Simulation summary

Task: estimate the HISS result for substitutional F at the O site in a-InGaZnO with In:Ga:Zn = 1:3:2 (O site originally coordinated by Ga (1.87 Å) and two In (2.07, 2.07 Å), EF at the CBM, referenced to ½F2 and ½O2) (remark: a learned potential made the glass; not checked against measurements; one site in one model).
Answer: defect formation energy E^f[X^q] for q = +1 -0.14 eV

Q: What does DFT (r2SCAN) give for a C vacancy adjacent to a C vacancy in 4H-SiC in P63mc (4H structure, charge state -2, at the carbon site coordinated by 4 silicon atoms at 1.89 Å) (remark: the vacancy's electrons may be shared out unevenly)?
A: The 2-atom average QTAIM charge for the higher-valued of 2 kinds of C site 2.6 Å from the defect centre is -2.58 e, the Bader charge on a single C atom at 2.8 Å from the defect centre is -2.78 e, the Bader charge on a single Si atom at 3.2 Å from the defect centre is 1.77 e, the Bader charge on a single Si atom at 3.3 Å from the defect centre is 1.74 e, the average partial charge from Bader analysis of 2 carbon atoms 3.4 Å away from the defect center is -2.67 e and the Bader charge on a single C atom at 3.5 Å from the defect centre is -2.75 e.

Task: estimate the HSE06-D3(BJ)//r2SCAN+rVV10 result for the reaction Hf* + 4 F* + HBr(g) → HfF3Br(g) + HF(g) at the added Hf atom (originally bonded to 6 F) on HfF4(100) plus one HfF4 unit (1.52 nm² surface cell) (remark: r2SCAN+rVV10 missed its lab check on which materials etch).
Answer: energy change of the overall reaction per etched atom 1.80 eV

Q: What does r2SCAN+rVV10 give for a near-interfacial H_i defect in the a-HfO2/single-layer MoS2 heterostructure (0.3 Å into the monolayer MoS2 from interface 1, bonded to 1 O at charge +1, bonded to 1 Hf at charge -1) (remark: one site in one model; a metastable level in HSE06; its depth differs with its charge; the same calculation in HSE06 missed its lab check)?
A: The (0/-1) charge transition level above the VBM of monolayer MoS2 is 0.94 eV.

Q: What does ωB97X-D3(BJ) give for gaseous GeH(NH2)2 (name: diamidohydridogermanium)?
A: The maximum Hirshfeld spin population on a single amido ligand is 0.15.

Q: What does r2SCAN+rVV10 give for a freestanding (001)-oriented ZrO2 thin film 2 cation layers thick, cut from the ferroelectric orthorhombic Pca2_1 phase (polarized along c, with OH⁻ and H⁺ bound to the positive and negative surfaces respectively, each at a coverage of 1 per 27 Å²) (remark: the same calculation in HSE06 missed its lab check; it may have no barrier to the lower form; sensitive to the arrangement of H; only metastable; the k-mesh can miss a band edge)?
A: The depth of the bulk valence band maximum below the vacuum level of the positive polar face is 6.91 eV and the bulk-referenced ionization potential of the negatively polarized surface is 6.62 eV.

Q: What does r2SCAN ΔSCF on r2SCAN+rVV10 geometries give for a surface N atom (bonded to 5 Ti, and to Si of the adsorbate; level with the adsorbate-free surface's top heavy atom) beside intact adsorbed SiH3(NiPr2) on clean TiN(100) slab (coverage 0.86 × 10¹⁴ cm⁻²) (remark: its lab check passed, but had no case like this)?
A: The binding energy of the N 1s photoemission line (zero at the Fermi level, calibrated using one measured line) is 397.44 eV, the N 1s core-level shift with respect to the substrate line is 0.23 eV, the initial-state contribution to the substrate-referenced nitrogen 1s binding-energy shift is -0.05 eV and the N 1s core-level shift from the substrate line (final-state part only) is 0.28 eV.

Q: What does DFT (PBEsol) give for interstitial Br in β-Ga2O3 in C2/m (in the lowest form on its migration path) (remark: not checked against measurements)?
A: The lowest principal value of the elastic dipole tensor for q = +1, EF = E_VBM (positive = expansive) is 17.8 eV, the intermediate principal value of the force dipole tensor (elastic dipole, positive for dilation of the crystal) in the +1 charge state, EF at the valence band top is 19.6 eV and the largest elastic dipole eigenvalue at charge +1, Fermi energy at the valence-band maximum (positive if the lattice expands) is 38.6 eV.

Task: estimate the DD-r2SCAN result for Sn-site Mn in rutile SnO2 (most favourable atomic arrangement for each defect charge) (remark: not checked against measurements).
Answer: trace of the relaxation volume tensor for q = -1, EF at the VBM -2.6 Å^3 and Ω_rel for q = -1 with EF at the conduction-band minimum -11.2 Å^3

Task: estimate the PW6B95-D3(BJ)//ωB97X-D3(BJ) result for the gas-phase reaction MoOF4 + Si(OH)(OSiH3)3 → MoO(OH)F3 + SiF(OSiH3)3 (second reactant: a molecular model of a lone silanol; surface modeled: silica) (remark: not checked against measurements).
Answer: enthalpy of activation at 298 K (singlet pathway, from separated reactants) 2.7 kJ/mol

Q: What does DFT (r2SCAN) give for Si-site C adjacent to a H interstitial in β-Si3N4 (charge -3, C1 symmetry, atom: the defect's C, with 1 H, 2 N and 1 Si as neighbours) (remark: further local modes may be missing)?
A: The single-atom spring constant k_max along the stiffest direction with all other atoms clamped is 54.9 eV/Å², the middle eigenvalue of the on-site force-constant matrix with all other atoms held fixed is 30.2 eV/Å² and the on-site force constant along the softest direction (all other atoms fixed) is 21.9 eV/Å².

Task: estimate the HSE06 on r2SCAN geometries result for a Zn atom (bonded to 3 O; 3.04 Å from the defect) at an O vacancy holding one H (charge -1; as H on metal; the missing O was bonded to 1 In, 1 Ga and 1 Zn; nearest metals Ga at 1.8 Å, Zn at 2.1 Å, In at 2.7 Å, In at 3.0 Å and Zn at 3.0 Å) in amorphous 5:1:6 indium-gallium-zinc oxide (remark: such values missed their lab check; a learned potential made the glass; it may ionize in a larger cell; metals trap two of the electrons, and in HSE06 such forms are almost never as stable as charge +1; includes a lasting rearrangement of the glass).
Answer: zinc-67 quadrupolar coupling C_Q 33.7 MHz

Q: What does scalar-relativistic MP2 give for the Be + Au system (two neutral atoms in free space) (collision: head-on, energy: CM frame, electronic state: lowest found) (remark: not checked against measurements)?
A: The minimum approach distance at an energy of 1000 eV is 0.3972 Å and the minimum approach distance at an energy of 3000 eV is 0.254 Å.

Q: What does r2SCAN-D4/SMD//B3LYP-D4 with no outer waters give for the aqueous conversion of [MoO(HO2)(O2)2(H2O)]⁻ (roughly pentagonal bipyramidal, singlet, ligand bound by 5 O, protonated at O) to [MoO(H2O2)(O2)2(OH)]⁻ (pentagonal bipyramidal, singlet, ligand bound by 4 O and 1 OH, protonated at O and coordinated O) (balanced by liquid water; ligand, in any protonation state: peroxide) (remark: not checked against measurements)?
A: The change in standard Gibbs free energy at 25 °C is 9.8 kJ/mol.

Q: What does r2SCAN on HSE06 geometries give for Li on Zn's site next to a vacancy of O in InGaZnO4 in P2/m (Ga and Zn ordered in rows, charge 0, spin 1/2, on the O site with 3 In and 1 Zn at a mean 2.12 Å, about Cs symmetry, nucleus: O with 1 Zn at 2.03 Å and 3 In at 2.13 to 2.19 Å, 3.94 Å from the atom with the most spin) (remark: this charge is never the stable one; in a test radical the isotropic part was over 25% off the all-electron value)?
A: The isotropic ¹⁷O HFCC is -76.2 MHz and the electron–nuclear dipolar coupling constant T for ¹⁷O (A∥ = A_iso + 2T) is -10.9 MHz.

Task: estimate the DFT (r2SCAN) result for an O atom (bonded to 4 In; 3.23 Å from the defect) at an O vacancy holding two H (charge 0; as two H on metals; the missing O was bonded to 4 In; nearest metals In at 2.0 Å, In at 2.2 Å, In at 2.3 Å, In at 2.6 Å and In at 3.7 Å) in amorphous-phase In2O3 (remark: not checked against measurements; a learned potential made the glass; with the core hole its sign may differ).
Answer: initial-state oxygen 1s core-electron binding energy minus its mean value in the film without defects 0.07 eV and O 1s binding energy shift without final-state effects, relative to the same atom in the absence of the defect -0.03 eV